DFT results

| compound | space group | method | result |
|---|---|---|---|
| Hf3Ir2CuAl3 | P-62m, No. 189 | DFT-r2SCAN | states at the Fermi level per eV per atom of its element (Hf 5d) 0.23; states at the Fermi level per eV per atom of its element (Ir 5d) 0.32; states at the Fermi level per eV per atom of its element (Cu 3d) 0.039; states at the Fermi level per eV per atom of its element (Al 3p) 0.098 |
| RbLiSO4 | P2_1/c, No. 14 | DFT-r2SCAN | elastic constant (C46) 0.2 GPa |